Calculated properties

1. a regular As-As bond with added H and OH near the interface of Al2O3 on As-terminated In0.5Ga0.5As(001), 1.2 Å into the In0.5Ga0.5As from interface 1, the upper As-terminated (001) face of In0.5Ga0.5As against Al2O3: r2SCAN (remark: one site in one model; a lower structure may be missing; includes a wider rearrangement of the stack; not checked against measurements) binding energy (positive if bound) relative to a free H atom and a free OH radical (charge 0 before and after) 6.59 eV, binding energy (positive if bound) relative to a free H atom and a free OH radical (Fermi level at the VBM of In0.5Ga0.5As) 6.59 eV, binding energy (positive if bound) relative to a free H atom and a free OH radical (Fermi level at mid-gap of In0.5Ga0.5As) 6.59 eV, binding energy (positive if bound) relative to a free H atom and a free OH radical (Fermi level at the CBM of In0.5Ga0.5As) 6.59 eV
2. regular Si-Si bond with added H and OH near the interface of SiO2 on Si(001), 0.2 Å into the a-SiO2 from interface 2: r2SCAN (remark: one site in one model; a lower structure may be missing; its depth differs with its charge; not checked against measurements) binding energy (positive if bound) relative to a free H atom and a free OH radical (charge 0 before and after) 5.68 eV, binding energy (positive if bound) relative to a free H atom and a free OH radical (Fermi level at the VBM of Si) 5.68 eV, binding energy (positive if bound) relative to a free H atom and a free OH radical (Fermi level at mid-gap of Si) 5.68 eV, binding energy (positive if bound) relative to a free H atom and a free OH radical (Fermi level at the CBM of Si) 5.68 eV